* Br2Cl in Cmcm: HSE06 theoretical energy gap 0.00 eV
* BiAuAg4 in Pmma: r²SCAN ωp 5.11 eV, rms band velocity at the Fermi level 9.34 ×10⁵ m/s, resistivity–mean free path product (ρλ) 18.3 ×10⁻¹⁶ Ω m², plasma frequency along the direction where it is lowest 4.54 eV, ħω_p (max) 5.77 eV, resistivity scaling figure of merit ρλ for the best axis 14.3 ×10⁻¹⁶ Ω m²